| crystal | case | theory | remark | bond dissociation energy at 0 K [eV] |
|---|---|---|---|---|
| gas-phase dissociation Sc(MeCp)3 → Sc(MeCp)2 + MeCp | - | r2SCAN-D4//ωB97X-D3(BJ) | not checked against measurements | 2.88 |
| F atom loss from gaseous ZrFCl$_{2}$ to form ZrCl$_{2}$ | - | r2SCAN-D4//ωB97X-D3(BJ) | not checked against measurements | 6.83 |
| Cl atom loss from gaseous BCl$_{2}$(NSi$_{2}$H$_{6}$) to form BCl(NSi$_{2}$H$_{6}$) | - | B2GP-PLYP-D3(BJ)//ωB97X-D3(BJ) | not checked against measurements | 5.05 |
| dissociation of gaseous FeF$_{2}$(CO) into FeF$_{2}$ and CO | - | CCSD(T)//ωB97X-D3(BJ) | not checked against measurements | 0.43 |
| the gas-phase dissociation FeH(CO)3 → Fe(CO)3 + H | - | ωB97M-V//ωB97X-D3(BJ) | not checked against measurements | 2.66 |
| the gas-phase dissociation SFCl → SF + Cl | - | PBE0-D3(BJ)//ωB97X-D3(BJ) | not checked against measurements | 2.84 |
| gas-phase dissociation AlMe2(OMe) → AlMe(OMe) + CH3 | - | CCSD(T)//ωB97X-D3(BJ) | not checked against measurements | 3.53 |
| gas-phase dissociation MgCpH → MgH + Cp | - | PBE0-D3(BJ)//ωB97X-D3(BJ) | not checked against measurements | 3.53 |
| Br atom loss from gaseous NFBr to form NF | - | ωB97M-V//ωB97X-D3(BJ) | not checked against measurements | 1.41 |
| F atom loss from gaseous C$_{6}$F$_{14}$ to form CF$_{3}$CF$_{2}$CF$_{2}$CF$_{2}$CF$_{2}$CF$_{2}$ | parent molecule: perfluorohexane | r2SCAN-D4//ωB97X-D3(BJ) | not checked against measurements | 5.13 |
| gas-phase dissociation Ru(EtCp)2 → Ru(EtCp) + EtCp | - | PBE0-D3(BJ)//ωB97X-D3(BJ) | not checked against measurements | 5.85 |
| Cl atom loss from gaseous Ta(CF$_{3}$)Cl$_{4}$ to form Ta(CF$_{3}$)Cl$_{3}$ | - | ωB97M-V//ωB97X-D3(BJ) | not checked against measurements | 3.64 |
| the gas-phase dissociation Mg(OH)(OEt) → Mg(OH) + OEt | - | ωB97M-V//ωB97X-D3(BJ) | not checked against measurements; a structure keeps a stray imaginary mode | 4.04 |
| the gas-phase dissociation InH2(iPr) → InH2 + iPr | - | r2SCAN-D4//ωB97X-D3(BJ) | not checked against measurements | 1.99 |
| Cl atom loss from gaseous HfCl$_{3}$(OCH$_{2}$CF$_{3}$) to form HfCl$_{2}$(OCH$_{2}$CF$_{3}$) | - | r2SCAN-D4//ωB97X-D3(BJ) | not checked against measurements | 5.27 |
| gas-phase dissociation AlMe3(NH3) → AlMe2(NH3) + CH3 | - | r2SCAN-D4//ωB97X-D3(BJ) | not checked against measurements | 3.37 |